crystal, space group, case, method, remark, theoretical band gap [eV]
LiCoC2O6, R-3, -, rMS-RPBEl, -, 2.18
Mg7S2Se2Te3, R3m, -, HSE, -, 2.34
C18H8N4S2, C2/m, under an applied pressure of 1 GPa, rVV10, doubtful: the cell isn't fully relaxed, 0.40
CBrAs, R3m, (0001)-plane biaxial strain: -1%, r2SCAN+D3(BJ), -, 3.03
PbH4, C2/c, at 1 GPa, evGW@r2SCAN, -, 7.04
BaZnIn6, P4/mmm, -, HSE, -, 0.00
Ti5CoSi2, P-4m2, -, LAK, -, 0.00
GeSi9C2, P3m1, at the lattice parameters of SnSi9C2, HSE, -, 0.00